Computed values

formula; system; theory; remark; result
aqueous cleavage of the Si-H bond of Si(SiH3)(CH3)(OH)-H (a cluster model of silicon with carbon) by OH⁻; 3 extra explicit H2O, [etchant] = 1 M, associative pathway; ωB97M-V/SMD//B3LYP-D4; this method missed its lab check; "G(reactant complex) − G(separated reactants) at 25 °C -6.7 kJ/mol; free energy of the Si–O bond-forming transition state TS1 relative to the isolated reactants at 25 °C 44.3 kJ/mol; Gibbs free energy change for forming the intermediate adduct from the separated reactants at 25 °C 26.9 kJ/mol; Gibbs energy ΔG of the second TS (silicon–hydrogen bond cleavage and 2 hydrogen transfers) relative to the separate reactants at 25 °C 46.9 kJ/mol; relative Gibbs energy of the post-reaction complex (25 °C, separated reactants as zero) -83.9 kJ/mol"
amorphous Al2O3 surface with an OH density of 7.2 nm⁻²; "reaction C4H10O3P* + H* → BuPO3H2 at a full inhibitor layer of butylphosphonic acid (bound by BuPO3H2 + OH* → PC4H10O3* + H2O; 5.4 per nm²), slab cell with a surface area of 1.11 nm²"; rev-vdW-DF2//r2SCAN+rVV10; "r2SCAN+rVV10 missed its lab check on layers' densities and losses; a higher saddle may lie on the way; one patch of a glass that a learned potential made; the slab has a lower form"; ΔE‡ 1.09 eV